Simulation summary

Mg2TaS3 in P-3m1 by DFT-LDA -> atomic volume 16 A^3/atom
Y6AsP4Bi in C2/m, ε_[001] = +0.8%, uniaxial by DFT (PBEsol) -> density of states within about 0.4 eV of the Fermi energy 0.164 states/eV per atom, total energy per atom referenced to zero strain 0.505 meV per atom, uniaxial stress (+ tensile, − compressive) 0.877 GPa
Mg3CdPbSeTe4 in Cm by DD-RSH-CAM -> calculated band gap 2.5 eV
Cd8Mg2SeSTe8 in P1, P = 1.5 GPa by r2SCAN meta-GGA -> d_max from Se to its first coordination shell 2.688 Å, relative volume change -3.245 %
TaNbCo2Al4 in P-4m2 by DFT (PBEsol) -> atomic volume 14 A^3/atom
Ba2CuFeO3S in P4/nmm, -2.4% (100) biaxial strain by DFT (PBEsol) -> density of states within about 0.4 eV of the Fermi energy 0.357 states/eV per atom, spin polarization ratio near the Fermi energy -64.27 %, maximum atom-resolved spin moment 3.531 μB, total energy per atom referenced to zero strain 9.065 meV per atom, average in-plane stress (σ_xx + σ_yy)/2 (tensile > 0) -3.858 GPa
Ti2HfS4Se2 in Cm, in the unit cell of Ti2PtS4Se2 by r2SCAN+D3(BJ) -> density of states within about 0.2 eV of the Fermi energy 0.091 states/eV per atom
h-BN in P63/mmc, +1.5% uniaxial strain along [1-100], other dimensions held by r2SCAN+rVV10 -> electron effective mass m* 0.53 m_e
cubic caesium lead chloride, -3% (001) biaxial strain by DFT (PBEsol) -> electron effective mass m* 0.23 m_e
Cr5Ga2C3 in R-3m by MACE-MPA-0 (machine-learned potential) -> minimum optical phonon frequency ω_min at the Γ point (imaginary modes negative) 60.06 cm^-1
Sn9Ge3Si8 in C2, ε_[001] = +2%, uniaxial by HSE06 hybrid DFT -> calculated minimum vertical band gap 0.369 eV
Y3RuTl3Ge2 in P-62m by HSE06 hybrid DFT -> density of states within about 0.2 eV of the Fermi energy 0.216 states/eV per atom